First-principles data

When the reaction of the HF2⁻ anion with Ti(OH)3–OTi(OH)3 (model compound for TiO2) that cleaves the Ti–O linkage in water (plus 6 explicit H2O, etchant conc. 1 M, route beginning with attachment of the incoming group to the metal) is calculated with B3LYP-D4/C-PCM (remark: this method missed its lab check; a lower path may exist; the metal has fewer neighbors than in many solids, so may react far more easily than its film; the metal may hold too few waters; ωB97M-V's barriers on metals are below measured ones; forms with a further bridge, which can be much lower, were left out), the Gibbs free energy rise ΔG (25 °C, between the two barrier-defining points of ωB97M-V) is 40.2 kJ/mol.
We ran r2SCAN on a Mo dopant on a Ba site in tetragonal BaO3Ti (remark: the perfect host is probably unstable at 0 K) and found that its shortest Mo–O bond length, q = +1 is 1.97 Å and its Mo off-site displacement, q = +1 is 0.90 Å.
When a Hf dopant on an Al site neighboring a Zn dopant on an Al site in alpha-Al2O3 in No. 167 (ground-state structure at each charge state q) is calculated with DD-r2SCAN (remark: its two charges lie on unlike sites or axes; not checked against measurements), the transition level ε(−/0) measured from the VBM is 8.44 eV, the pressure coefficient of the (0/-1) transition level relative to the valence band maximum is 12 meV/GPa and the pressure coefficient of the depth of the (0/-1) charge transition level below the conduction band edge is 39 meV/GPa.
When a surface Ti atom (bonded to 8 Si, and to O of the adsorbate; 0.1 Å above the adsorbate-free surface's top heavy atom; one of 2 alike) beside intact adsorbed Ti(OiPr)4 on bare C54-TiSi2(001) (coverage 0.64 per nm²) is calculated with r2SCAN+rVV10 (remark: the thin slab distorts; the surface is metastable, as it has a lower form), the minimum bond distance r_min(Ti–Si) is 2.63 Å, the length of the longest titanium–silicon bond is 2.94 Å and the Ti(surface)-O(adsorbate) bond distance is 1.95 Å.
When interstitial Ge in amorphous Zr2Al2O7 (EF = (E_VBM + E_CBM)/2) is calculated with r2SCAN+rVV10 on r2SCAN geometries (remark: not checked against measurements; a learned potential made the glass), the most stable charge state is 2 e.
We ran r2SCAN on a Zn atom (bonded to 4 O and 1 H; to 4 O without the defect; 2.21 Å from the defect) at an O vacancy holding one H (charge -1; as H on metal; the missing O was bonded to 1 In, 1 Ga and 2 Zn; nearest metals Ga at 1.7 Å, Zn at 1.9 Å, In at 2.1 Å, Zn at 2.2 Å and Zn at 3.4 Å) in amorphous phase of InGaZnO4 (270 K/ps quench) (remark: not checked against measurements; a learned potential made the glass; metals trap two of the electrons, and in HSE06 such forms are almost never as stable as charge +1; without the cell's charged background, about 0.2 eV higher per unit of positive charge; with the core hole its sign may differ) and found that its initial-state Zn 1s core-level binding energy shift relative to the Zn average in the defect-free film is -0.38 eV and its initial-state zinc 1s core-electron binding energy minus that of the same atom without the defect is -0.17 eV.
We ran HSE06 ΔSCF on an O atom (bonded to 1 Zn at 1.96 Å and 2 In at 2.09 to 2.11 Å; 1.5 Å from the defect's centre; 2.3 Å into the amorphous InGaZnO4 from the interface) at a Ga vacancy with added H (charge -2; 3.0 Å into the amorphous InGaZnO4 from the interface) in a stack of amorphous SiO2 film on amorphous InGaZnO4 (remark: atoms' shifts narrowly missed their lab check; one small model of the interface; includes a wider rearrangement of the stack) and found that its EB − ⟨EB⟩ for O 1s (average taken inside the amorphous InGaZnO4 without the defect) is -0.48 eV.
We ran B2GP-PLYP-D3(BJ)//ωB97X-D3(BJ) on the gas-phase ion-pair formation e⁻ + SiEt(NMe2)2 → SiEt(NMe2)⁻ + NMe2⁺ (rearranged) + e⁻ (remark: not checked against measurements) and found that its thermochemical threshold Eth(0 K) is 8.14 eV.